Simulation summary

compound, space group, case, theory, remark, formation enthalpy [eV]
Ti5Se4, I4/m, "neutral C at an interstitial site, 27-atom cell, Ti-rich", PBEsol, doubtful: it includes the strain energy of another functional's geometry, 1.52
NbSe2, P6_3/mmc, "neutral vacant Se site, 24-atom cell, Nb-rich", PET-MAD-S 1.6 (machine-learned potential), doubtful: it includes the strain energy of another functional's geometry, 1.16
La2FeAlO6, R-3, "neutral Fe-on-La antisite, 40-atom cell, from the pure elements", PBE, not the ground state; doubtful, 7.65
Th2N2Se, I4/mmm, "neutral N vacancy, 25-atom cell, from the pure elements", r2SCAN, -, 4.50
LaLuRh6B4, P6/mmm, "neutral Lu-on-Rh antisite, 36-atom cell, from the pure elements", r2SCAN, -, 1.55
K4I3Cl, Pm-3m, "neutral K vacancy (next to 2 Cl and 4 I), 32-atom cell, from the pure elements", RPBE, doubtful: it includes the strain energy of another functional's geometry, 4.56
Bi4Te2Se, R-3m, "neutral Bi-on-Te antisite, 28-atom cell, from the pure elements", PET-OMat-S+D3(BJ) (machine-learned potential), -, 0.44
ordered In0.5Ga0.5AlO3, Cm, "neutral vacant Al site (6-fold site), 30-atom cell, from the pure elements", PBE, -, 11.65